First-principles data

DFT (r2SCAN) predicts that SrLaRu2Ge2 (P4mm) has a room-temperature resistivity of 79.9 uOhm cm.
DFT (r2SCAN) gives CdHg2Se5Zn2 (I-4m2, #119) (+2% equibiaxial strain in (001), other strain components zero) an average nearest-neighbor distance of 2.598 Å, a shortest Hg–neighbor distance in the first coordination shell of 2.694 Å and a maximum first-shell bond length around mercury of 2.696 Å.
DFT-PBEsol gives CuGdGe2Mn (I-4m2, #119) (-3.6% equibiaxial strain in (100), other strain components zero) a DOS within ~0.2 eV of EF of 0.546 states/eV per atom, a spin polarization near the Fermi level of -23.13 %, a maximum spin magnetic moment on a single atom of 7.062 μB, an energy difference ΔE with respect to the unstrained lattice of 37.84 meV per atom and a mean biaxial stress (tension positive) of -10.98 GPa.
MACE-MPA-0 (machine-learned potential) predicts that As2Nb3P2Ta (Cm, #8) ((001)-plane biaxial strain: -1.2%) (remark: without LO-TO splitting) has a maximum zone-center phonon frequency (no LO-TO splitting) of 328 cm⁻¹.
r2SCAN+D3(BJ) predicts that Se8Sn3Ti (P2/m, #10) has a shortest Se–neighbor distance in the first coordination shell of 2.591 Å and a maximum first-shell bond length around selenium of 2.740 Å.
DFT (r2SCAN) predicts that SbB3P2As2 (P3m1) (on the lattice of AlB3P2As2) has a wavenumber of the lowest-lying optical phonon at the Brillouin zone centre (negative if imaginary) of -57.76 cm⁻¹.
vdW-DF3-opt1 gives Al2CaNi3 (P6/mmm, #191) a wavenumber of the lowest-lying optical phonon at the Brillouin zone centre (negative if imaginary) of -25.37 cm⁻¹.
HISS+SOC gives Ru3W (P6_3/mmc, #194) a DOS within ~0.2 eV of EF of 0.879 states/eV per atom.
DFT-PBEsol gives B2Co3Gd (P6/mmm, #191) a computed band gap of 0.00 eV.
hybrid DFT (HSE06) predicts that HgMgTe5Zn3 (R3m, #160) has a computed band gap of 1.32 eV.
r2SCAN+SOC predicts that Ba3Zn2Sb4 (C2/m) has a V/N of 33.7 A^3/atom.
PET-OMAD-S (machine-learned potential) gives K2NbO6Sb (Fm-3m, #225) a Hill-averaged shear modulus GH of 110.7 GPa, an E_VRH of 271.7 GPa, an elastic modulus C11 of 364.3 GPa, an elastic modulus C12 of 67.13 GPa, an elastic modulus C44 of 90.75 GPa and a Poisson's ratio (Voigt–Reuss–Hill average) of 0.228.